Simulation summary

AlB2-type VB2 (space group P6/mmm), Al substituting for V, 1 in 8 | WC | density of states N(E) averaged over approximately EF ± 0.4 eV: 0.393 states/eV per atom
ordered In0.5Ga0.5P0.75As0.25 (space group Cm), (010) surface plane, 4.0 Å film | DFT-PBEsol | surface energy σ: 0.54 J/m^2